Computed values

When monoclinic cadmium mercury zinc telluride CdHgZn₂Te₄ (Pm, No. 6) ((001) in-plane biaxial strain of +2.4%, no out-of-plane cell relaxation) is calculated with r2SCAN, the electron effective mass is 0.06 m_e. When rhombohedral platinum cobalt silicide PtCoSi₄ (R3̄m, No. 166) is calculated with MACE-MPA-0 (machine-learned potential), the mean atomic volume is 14.6 Å3/atom. When C4H8N10O8 (P-1) is calculated with r2SCAN (remark: doubtful), the hole effective mass (harmonic mean over directions) is 6.772 m_e. We ran PBEsol on tetragonal indium tin arsenide InSnAs (I4mm, No. 107) and found that its lowest ω_opt(Γ) (< 0 if imaginary) is 57.09 cm^-1. When Ir3Pd2Cu (P-3m1) (at 3 GPa) is calculated with r2SCAN, the unit-cell parameter a is 2.714 Å, the c-axis lattice parameter is 13.10 Å, the mass density is 16.96 g/cm³, the average nearest-neighbor distance is 2.658 Å and the average distance from the Ir site to its 12 nearest neighbors is 2.701 Å. When PdAl (P213) is calculated with PET-OMAD-S (machine-learned potential), the Voigt–Reuss–Hill shear modulus is 66.35 GPa, the Young's modulus (Voigt–Reuss–Hill average) is 173.6 GPa, the C11 is 247.6 GPa, the C12 is 102.1 GPa, the C44 is 62.41 GPa and the Voigt-Reuss-Hill Poisson ratio ν_VRH is 0.308. When tetragonal ordered Zr₀.₇₅Ti₀.₂₅O₂ (I4̄2m, No. 121) (+0.8% isotropic strain within the (001) plane) is calculated with mBJ, the computed band gap is 4.34 eV. When rhombohedral indium aluminum oxide InAlO₃ (R3c, No. 161) is calculated with PBEsol, the hole effective mass (harmonic mean over directions) is 2.708 m_e.